Calculated properties

r2SCAN meta-GGA run on TiW3Co8 (P-4m2) finished: density of states within about 0.4 eV of the Fermi energy = 1.116 states/eV per atom, near-EF spin polarization = -23.68 %, largest atomic spin magnetic moment = 1.512 μ_B